Simulation summary

When cubic IrGaV6 (Pm-3, no. 200) is calculated with r²SCAN, the N(E) within ~0.2 eV of EF is 0.893 states/eV per atom. When rhombohedral In3Se4 (R-3m, no. 166) is calculated with rVV10, the N(E) within ~0.2 eV of EF is 0.188 states/eV per atom. When rhombohedral Bi2Sn2Ca (R-3m, no. 166) ((10-10) in-plane biaxial strain of -3%, no out-of-plane cell relaxation) is calculated with GGA-PBEsol, the N(E) within ~0.2 eV of EF is 0.092 states/eV per atom, the E(ε) − E(0) is 17.58 meV/atom and the mean in-plane stress σ∥ (positive = tensile) is -3.234 GPa. When orthorhombic Pt2Mo (Immm, no. 71) (biaxially strained by +2% in the (010) plane) is calculated with r²SCAN, the N(E) within ~0.2 eV of EF is 0.597 states/eV per atom, the average vF is 5.286 10⁵ m/s, the E(ε) − E(0) is 14.31 meV/atom and the mean in-plane stress σ∥ (positive = tensile) is 7.274 GPa. We ran optB88-vdW on trigonal Mn3Ru7 (P3m1, no. 156) and found that its N(E) within ~0.2 eV of EF is 1.023 states/eV per atom. We ran LDA on SrO4 (P2/m) and found that its N(E) within ~0.2 eV of EF is 1.162 states/eV per atom. We ran HSE06 on tetragonal NiO2 (nickel dioxide) (I4_1/amd, no. 141) and found that its N(E) within ~0.2 eV of EF is 0.102 states/eV per atom. We ran r²SCAN on La2FeCdO6 (R-3) and found that its N(E) within ~0.2 eV of EF is 0.171 states/eV per atom, its near-EF spin polarization is 100 % and its largest on-site spin moment is 3.520 μB. We ran GGA-PBEsol on Hf3Ta3Si4 (Amm2) and found that its N(E) within ~0.2 eV of EF is 0.303 states/eV per atom. When tetragonal Rh2RuHf3 (P4/mmm, no. 123) (at 16 gigapascals) is calculated with mBEEF, the N(E) within ~0.2 eV of EF is 0.663 states/eV per atom. When monoclinic PbZn2As3 (Cm, no. 8) is calculated with HSE06, the N(E) within ~0.2 eV of EF is 0.352 states/eV per atom. When rhombohedral MoTa7 (R-3m, no. 166) is calculated with SCAN+rVV10, the N(E) within ~0.2 eV of EF is 1.103 states/eV per atom. When monoclinic BiZnAg (C2/m, no. 12) (biaxially strained by +2.4% in the (010) plane) is calculated with r²SCAN, the N(E) within ~0.2 eV of EF is 0.248 states/eV per atom, the E(ε) − E(0) is 5.562 meV/atom and the mean in-plane stress σ∥ (positive = tensile) is 1.535 GPa. When tetragonal CuAu4Ba2Ge3 (P-4m2, no. 115) is calculated with WC, the N(E) within ~0.2 eV of EF is 0.422 states/eV per atom. When rhombohedral InAgSeTe (R3m, no. 160) (biaxially strained by -2.4% in the (0001) plane) is calculated with HSE06, the N(E) within ~0.2 eV of EF is 0.161 states/eV per atom. When tetragonal CuAg5O2Te (P4/mmm, no. 123) is calculated with GGA-PBEsol, the N(E) within ~0.2 eV of EF is 0.162 states/eV per atom.